DFT results

- C15 Bi2Rb: DFT-PBE lattice constant a 9.714 Å, density 7.295 g/cm³, mean distance to the nearest neighbour 3.632 Å, shortest distance from Rb to its first shell of neighbours 4.027 Å, longest distance from Rb to its first shell of neighbours 4.206 Å [measured: a = 9.601 Å (C15 Cu2Mg type)]
- FeLi2O3 [Cmc21], -2% (100) biaxial strain: DFT-PBEsol magnetic moment 0.00 μB/atom
- Re2Si [P63/mmc]: MACE-MPA-0 (machine-learned potential) (remark: without LO-TO splitting) highest zone-center phonon 298 cm-1
- ordered WS1.25Se0.75 [Pm], (001)-plane biaxial strain: +1%, cell clamped out of plane: DFT (r2SCAN) hole mass (harmonic mean over directions) 0.642 m_e
- InBAsSb [P3m1]: PBE+D3 volume 23.0 Å³/atom
- Pb6C5Ge [Pmm2]: DFT (r2SCAN) density 9.249 g/cm³, mean distance to the nearest neighbour 2.340 Å, lattice constant a 3.814 Å, lattice constant b 11.75 Å, lattice constant c 5.512 Å, mean distance from the Pb site to its first shell of neighbours 2.326 Å
- ordered Ga0.75Al0.25N [P-43m], -2% (001) biaxial strain: r²SCAN+D3(BJ) volume 11.1 Å³/atom
- cubic perovskite PbCsF3: GLLB-SC calculated band gap 5.54 eV
- ordered In0.75Ga0.25Se0.75S0.25 [P3m1], (0001)-plane biaxial strain: +1%, cell clamped out of plane: PET-OMAD-S+D3(BJ) (machine-learned potential) energy relative to the unstrained cell 1.620 meV/atom, mean in-plane stress, positive in tension 0.992 GPa
- IrRuSr4O8 [C2/m], -2% (010) biaxial strain: DFT-PBEsol volume 13.2 Å³/atom
- BiSnSbS4, sheet: DFT (r2SCAN) (remark: doubtful) ionization potential 6.00 eV
- Ta2O5 [Cmmm], +2% uniaxial strain parallel to [010]: DFT-PBE longest distance from O to its first shell of neighbours 2.277 Å, mean transverse strain -0.558 %